First-principles data

formula, case, theory, remark, result
subsurface interstitial H under the Si/Ti-terminated TiSi(210) surface, "axes b < c < a, 1.0 H atoms/nm², most stable site 2.15 to 4.3 Å deep", BEEF-vdW on rescaled rev-vdW-DF2 geometries, the same calculation in rev-vdW-DF2 missed its lab check on pure metals, absorption energy of H relative to ½ H₂(g) (negative = exothermic) 0.29 eV; energy relative to adsorbed H 0.37 eV
Si-terminated NiSi₂(111) with subsurface interstitial S, "areal sulfur concentration 2.0 nm⁻², lowest-energy configuration with the atom 2.58–5.16 Å below the surface", rev-vdW-DF2, "this method missed its lab check on pure metals; a whole plane shifted sideways, so it may depend on the slab's size", S incorporation energy referenced to gaseous H₂S minus H₂ (negative means exothermic) 3.14 eV; energy relative to adsorbed S 4.18 eV
subsurface C interstitial at the Ru(101̄5) stepped surface, "C: 1.0 at./nm², strongest-binding site ≤ 2.15 Å deep", rev-vdW-DF2, this method missed its lab check on pure metals, ΔE_abs of C vs. gas-phase CH₄ − 2 H₂ (negative = exothermic) 1.86 eV; energy relative to adsorbed C 0.84 eV
subsurface interstitial N under the Si/Ti-terminated C54-TiSi2(131) surface, "axes a < b < c, 1.4 N atoms/nm², most stable site 2.15 to 4.3 Å deep", r2SCAN+rVV10 on rescaled rev-vdW-DF2 geometries, the same calculation in rev-vdW-DF2 missed its lab check on pure metals, E_abs(N) vs. NH₃(g) − 3/2 H₂(g) (exothermic if < 0) 1.32 eV; energy relative to adsorbed N 2.06 eV
interstitial hydrogen just below the molybdenum (100) surface, "H: 1.3 at./nm², strongest-binding site ≤ 2.15 Å deep", r2SCAN+rVV10 on rescaled rev-vdW-DF2 geometries, the same calculation in rev-vdW-DF2 missed its lab check on pure metals, absorption energy of H relative to ½ H₂(g) (negative = exothermic) 0.43 eV; energy relative to adsorbed H 1.27 eV
interstitial fluorine just below the tungsten (100) surface, "areal fluorine concentration 1.2 nm⁻², lowest-energy configuration with the atom 2.15–4.3 Å below the surface", r2SCAN+rVV10 on rescaled rev-vdW-DF2 geometries, the same calculation in rev-vdW-DF2 missed its lab check on pure metals, reaction energy for HF(g) → F(absorbed) + ½ H₂(g) (negative if exothermic) 5.55 eV; energy relative to adsorbed F 7.45 eV